Calculated properties

a single Al adatom on Al(111) with Au in a quarter of its top layer by r2SCAN+rVV10 (remark: the added element's arrangement is assumed) => distance to the nearest Al atom (at the easiest hop's saddle) 2.61 Å, height above the clean surface's outermost atom (at the easiest hop's saddle) 2.11 Å, magnitude of its Hirshfeld spin moment (at the easiest hop's saddle) 0.00 μB
inward F diffusion at the δ-Ni₂Si(100) surface with Ni termination, b < a < c, F coverage 1.9 nm⁻², from the lowest-energy adsorption site to the lowest-energy site at depth ≤ 2.15 Å by r2SCAN+rVV10 + harmonic transition-state theory on rescaled rev-vdW-DF2 geometries and vibrations (remark: not checked against measurements; rough, as the saddle is mainly a motion of other atoms; the saddle leads to a state with a displaced host atom) => log10 of the rate constant in s⁻¹ (200 °C) -29.6, log10 of the rate constant in s⁻¹ (300 °C) -22.3, log10 of the rate constant in s⁻¹ (400 °C) -17.2
diffusive transport of boron along the Ir(111)/TiN(111) coincidence interface (TiN terminated by N), 16:13 supercell match, relative rotation 13.9°, with the strain (0.8% and 0.8%) applied to TiN by DFT-r2SCAN (remark: this method missed its lab check; an idealized interface) => activation energy including any defect formation (along [-101]) 1.60 eV, activation energy including any defect formation (along [1-21]) 1.60 eV, activation energy in the easiest direction minus the bulk's -0.80 eV, activation energy in the easiest direction minus the bulk's, plus the segregation energy -2.48 eV
gas-phase reaction Ru(C2H5)Cp(CO)2 + SiH3NHSiH3 → Ru(N(SiH3)2)Cp(CO)2 + C2H6, second reactant: a molecular model of an imide bridge; surface modeled: silicon nitride by ωB97M-V//ωB97X-D3(BJ) => Eckart tunneling factor at the highest transition state (100 °C) 1.5, Eckart tunneling factor at the highest transition state (200 °C) 1.3, Eckart tunneling factor at the highest transition state (300 °C) 1.2, Eckart tunneling factor at the highest transition state (400 °C) 1.1
hydroxylated (1̄11) surface of monoclinic HfO₂ with 2.3 terminal OH/nm² and 2.3 bridging OH/nm², band of the O-H stretch of OH bonded to two Hf (2 modes per cell) at the reacting site before the step O-H* + RuCp2 → O-Ru(C5H5)* + CpH, 1.3 nm² surface cell by DFT-PBEsol (remark: such values missed their lab check in r2SCAN+rVV10) => harmonic wavenumber (intensity-weighted mean) 3636 cm-1
hydroxylated anatase TiO2(001), with 4.7 terminal OH per nm², reaction O-Ti(NMe2)3* → O-Ti(NMe2)(NMeCH2)* + HNMe2 (hydrogen transfer between ligands; following O-H* + Ti(NMe2)4 → O-Ti(NMe2)3* + HNMe2; the grafted Ti is bonded to one O of the surface), 1.28 nm² cell by r2SCAN+rVV10 (remark: not checked against measurements; the path ends above the lowest product, and the step's own rise may be far lower; the starting surface has a lower form) => overall barrier (largest rise from any state to a later one, desorption included) 2.51 eV
CuAl in C2/m, #12, added Al atom, on the Cu sublattice, displacing the host Cu, monoclinic cell with β = 125° by r2SCAN + defect scattering theory (remark: not checked against measurements; less reliable, as a host atom has left its site) => residual resistivity in the dilute limit (averaged over directions) 6.61 μΩ cm per at.%, residual resistivity in the dilute limit (along a) 8.11 μΩ cm per at.%, residual resistivity in the dilute limit (along b) 5.08 μΩ cm per at.%, residual resistivity in the dilute limit (along c) 6.20 μΩ cm per at.%
Al-terminated NiAl(100) slab carrying adsorbed Al(CH₃CH(CH₂)CH₃)F₂ by rev-vdW-DF2 => zero-point energy change on adsorption 0 eV, net Bader charge on the adsorbate -1.06 e, work function change on adsorption (one adsorbate per 1.0 nm²) -0.06 eV, highest harmonic wavenumber of the adsorbate 3000 cm-1
H/Ru(0001) (1 ML, fcc hollow), N atom (in C12H33HfN4, which has no bond to the surface; bonded to H, 2 C and Hf) of reacted Hf(NEtMe)4 (turned into C12H33HfN4 (with H from the slab, with no bond to the surface)), adsorption density 0.63 nm⁻² by RPBE ΔSCF on r2SCAN+rVV10 geometries (remark: not checked against measurements; other products may be lower; the hole is probably overscreened in this small cell) => core-level N 1s binding-energy shift (relative to N bonded to 2 C and Hf in gaseous Hf(NEtMe)4, after adding the adsorbate-free surface's work function) 2.69 eV
alpha-Al₂O₃, vacancy–zinc defect pair (Vac_Al–Zn_Al), charge -2, spin 1, about C1 symmetry, nucleus: Al with 6 O at 1.83 to 1.96 Å, 4.66 Å from the atom with the most spin by DD-PBE0 on HSE06 geometries (remark: the isotropic part lacks core polarization) => isotropic ²⁷Al hyperfine coupling a -10.6 MHz, axial ²⁷Al hyperfine coupling b (A∥ = a + 2b) 0.68 MHz
F-covered monoclinic ZrO₂(1̄11), 18.0 F atoms/nm², reaction Zr(CH3CN)2* + 4 F* → Zr vacancy + ZrF4(CH3CN)2(g) at a top Zr atom (originally bonded to 6 F; already out on the surface, 6.4 Å from its lattice site), restructured surface, 1.33 nm² supercell by RPBE//r2SCAN+rVV10 (remark: not checked against measurements; a state may be metastable; includes a rearrangement of the surface; the surface has many rebuilt forms, and lower ones may exist; the surface is metastable, as it has a lower form) => desorption energy of the etch product 0.66 eV
first transition state in the aqueous cleavage of the Si-O bond of Si(C6H5)(OH)2-OSiH3 (a cluster model of a low-k film or a silane's monolayer) by HF, 3 further explicit waters, etchant at 1 mol/L, associative path; at this point: Si-F forms by B3LYP-D4/C-PCM => Si-O distance (bond to the leaving group) 1.690 Å, magnitude of the imaginary frequency 158 cm-1, Si-F distance (forming bond) 2.167 Å, angle between the forming bond and the bond to the leaving group 175 degrees
intermediate in the aqueous oxidation of the Si-Si bond of Si(SiH3)(SnH3)(OH)-SiH3 (a cluster model of SiGeSn) by H2O2, 3 further explicit waters, etchant at 1 mol/L, multistep oxidation; at this point: adduct by B3LYP-D4/C-PCM => Si-Si distance (bond to the leaving group) 2.337 Å
hydroxylated bixbyite Y2O3(111), with 3.1 bridging OH per nm², reaction O-Y(MeCp)2* + H2O → O-Y(MeCp)(OH)* + MeCpH (co-reactant's ligand exchange; following O-H* + Y(MeCp)3 → O-Y(MeCp)2* + MeCpH; the grafted Y is bonded to one O and one OH of the surface), 1.94 nm² cell by r2SCAN+rVV10 (remark: not checked against measurements) => adsorption energy before reaction (negative if bound) -1.08 eV, reaction energy (from the separated reactants to the separated products) 0.35 eV, reaction energy (from the separated reactants to the separated products, at the best site found) -0.51 eV, reaction energy (from the separated reactants to the adsorbed products, before desorption) -0.26 eV, desorption energy of the gaseous product 0.61 eV
non-crystalline Ga-Zn oxide of metal composition Ga:Zn = 2:1, metal atom (of those within 4 Å) whose 1s level changes most at an O vacancy (charge +2) by LAK on r2SCAN geometries (remark: such values missed their lab check; a learned potential made the glass; some sites include a lasting rearrangement of the glass) => size of the quadrupole coupling C_Q of ⁷¹Ga (mean over 22 sites where that is Ga) 27.0 MHz, size of the quadrupole coupling C_Q of ⁷¹Ga (lowest of 22 sites where that is Ga) 13.4 MHz, size of the quadrupole coupling C_Q of ⁷¹Ga (highest of 22 sites where that is Ga) 56.9 MHz, scatter (1σ) of the size of the quadrupole coupling C_Q of ⁷¹Ga (over 22 sites where that is Ga) 10.7 MHz
InGaZnO₄ in a low-density amorphous state at 5.24 g/cm³, Ga atom (with a share of the trapped electrons; neighbours O at 1.85, 1.93 and 1.98 Å; nearest metal Ga at 2.55 Å; 1.46 Å from the defect) at an O vacancy (charge 0; the missing O was bonded to 2 Ga and 1 Zn; nearest metals Ga at 1.3 Å, Ga at 1.5 Å, Zn at 3.1 Å, Ga at 3.9 Å and In at 3.9 Å) by HSE06 ΔSCF on r2SCAN geometries (remark: not checked against measurements; a learned potential made the glass) => core-level Ga 2p binding-energy shift (relative to its element's mean in the defect-free film) -0.56 eV